Hf$_3$Zr$_3$ZnBi$_2$ (P31m, No. 157), neutral Hf$_{\mathrm{Bi}}$ center, 27-atom cell, from the pure elements / r2SCAN / defect formation energy: 2.69 eV
Ag$_5$PdAl (P1, No. 1) / r²SCAN-L / DOS within ~0.4 eV of E$_F$: 0.312 states/eV per atom